First-principles data

Formula; System; Functional; Remark; Indium-115 quadrupolar coupling C_Q [MHz]; Asymmetry parameter of the nuclear quadrupole interaction
a-InGaZnO4 at a low density of 5.53 g/cm³; "In atom (bonded to 4 O; to 5 O without the defect; 2.42 Å from the defect) at an O vacancy (charge +2; the missing O was bonded to 1 In, 2 Ga and 1 Zn; nearest metals In at 2.4 Å, Ga at 2.5 Å, Zn at 2.5 Å, Ga at 2.7 Å and Ga at 3.3 Å)"; r²SCAN; "such values missed their lab check, which had only other elements; a learned potential made the glass"; -294; 0.33